* Ti2Ru3Sb2 (space group R3m), (11-20) surface, 6.5 Å film: DFT-r2SCAN electron work function 4.19 eV
* orthorhombic W2B3 (tungsten boride) (space group Imm2), (1 0 0) slab, 4.5 Å slab: DFT-r2SCAN electron work function 5.01 eV
* orthorhombic YGe3 (yttrium germanide) (space group Cmcm), (1 1 0) slab, 7.8 Å slab: DFT-r2SCAN electron work function 3.22 eV
* triclinic Pd7Cu4In intermetallic (space group P-1), (0 0 1) slab, 6.6 Å slab: DFT-PBEsol electron work function 5.16 eV